First-principles data

We ran DFT (PBEsol) on MgO [P3m1, trigonal] (in the unit cell of ZnO) and found that its optical absorption threshold at 10 per micron is 4.304 eV, its reflectivity R(λ = 589 nm) is 8.146 %, its index of refraction at 589 nm is 1.799, its k (589 nm) is 0.000, its index of refraction at 193 nm is 2.008 and its k (193 nm) is 0.395. Measurements on unstrained MgO (Fm-3m) find a refractive index of 1.736 (mean index).

When AlB5N6 [P3m1, trigonal] (-3.6% biaxial strain parallel to (10-10)) is calculated with PET-MAD-S 1.6 (machine-learned potential), the V/N is 6.2 Å³/atom.